hybrid DFT (HSE06) gives the complex formed by lanthanum at the zirconium position and tantalum at the hafnium position in HfZrO4 (Pc) (polar orthorhombic phase, Hf and Zr in alternate (001) planes, charge -1, spin 1/2, about C1 symmetry, nucleus: Zr with 7 O at 2.04 to 2.26 Å, 3.45 Å from the atom with the most spin) (remark: hardly checked against measurements for such a metal; the isotropic part lacks core polarization) an axial ⁹¹Zr hyperfine coupling b (A∥ = a + 2b) of -0.40 MHz.
optB88-vdW//rev-vdW-DF2 gives the reaction Co(Me-amd)2* → Co(Me-amd)* + Me-amd* on Si-terminated CoSi2(111) precovered with 8.1 Cl per nm² (1.49 nm² cell, Me-amd: N,N'-dimethylacetamidinate) (remark: the same calculation in rev-vdW-DF2 missed its lab check on clean surfaces' barriers; the surface itself rearranges; includes a transfer of charge that depends on the cell, and is probably overstated; the layer rearranges into a higher form than its reference, and a lower one may exist; only an estimate, as no saddle converged) an activation barrier from the adsorbed reactant of 2.99 eV.
PBE0-D3(BJ)/SMD//B3LYP-D4 gives the aqueous Ge–O bond-breaking reaction between H2O and Ge(OH)3-OSiH3 (a molecular model of the oxide of SiGe) (2 additional explicit water molecules, pure water, associative mechanism) (remark: this method missed its lab check) a Gibbs energy of the reactant complex relative to the separated reactants (25 °C) of 12.5 kJ/mol, a Gibbs energy of the first intermediate relative to the separated reactants (adduct, 25 °C) of 29.6 kJ/mol, a Gibbs energy of the second intermediate relative to the separated reactants (adduct, 25 °C) of 56.2 kJ/mol, a Gibbs energy of the third transition state relative to the separated reactants (2 H transfers, 25 °C) of 57.1 kJ/mol, a Gibbs energy of the third intermediate relative to the separated reactants (adduct, 25 °C) of 45.5 kJ/mol and a Gibbs energy of the product complex relative to the separated reactants (25 °C) of 18.5 kJ/mol.
RPBE//rev-vdW-DF2 predicts that F(ads) as an atomic adsorbate on Al-terminated NiAl(100) (remark: the same calculation in rev-vdW-DF2 missed its lab check) has an adsorption energy (negative if bound) of -5.60 eV and a formation energy (against HF(g) and H2(g)) of -1.92 eV.